## CoCrO4 in Cmcm, (011) surface, ending in 4 O over Cr
r2SCAN+U results
moment within spheres of topmost atoms (Co): 2.49 μB

## Ir2MnTe6 in #12, (010)-oriented surface, terminated by Ir2MnTe6 over Ir2MnTe6
r²SCAN results
moment within spheres of topmost atoms (Mn): 3.93 μB

## IrPtSr2O6 in #12, (110)-oriented surface, terminated by a half layer of Pt over O
r²SCAN results
moment within spheres of topmost atoms (O): 0.12 μB

## NiSeO3 in #62, (110)-oriented surface, terminated by a half layer of Se2O2 over O
r2SCAN+U results
moment within spheres of topmost atoms (Ni): 1.65 μB

## Z phase (NbCrN), (001)-oriented surface, terminated by N over Nb
r²SCAN results
moment within spheres of topmost atoms (Cr): 1.24 μB

## SrMg2NiF8 in Cmmm, (110) surface, ending in half a plane of Mg over F
r2SCAN+U results
moment within spheres of topmost atoms (Ni): 1.73 μB

## Cu2MnSiS4 in Pmn21, (120) surface, ending in CuS over MnS and S
r²SCAN results
moment within spheres of topmost atoms (Mn): 4.14 μB

## WFe2Sr3O9 in #12, (100)-oriented surface, terminated by O over O
r2SCAN+U results
moment within spheres of topmost atoms (Fe): 3.61 μB

## MoCrO4F in #129, (001)-oriented surface, terminated by CrO4F over 2 Mo
r2SCAN+U results
moment within spheres of topmost atoms (Cr): 2.32 μB

## Ce4NS3Cl3 in Cmc21, (100) surface, ending in Cl (out of CeSCl) over CeS (out of CeSCl) and Ce2NSCl
r²SCAN results
moment within spheres of topmost atoms (Ce): 0.94 μB

## steedeite (Mn2NaH2Si3BO11), (01-1)-oriented surface, terminated by O over H (out of HO), O, H, O (out of HO) and SiO
r2SCAN+U results
moment within spheres of topmost atoms (Mn): 4.09 μB

## ScNiLa2O6 in #14, (010)-oriented surface, terminated by O over O and La2NiScO2
r2SCAN+U results
moment within spheres of topmost atoms (Ni): 1.03 μB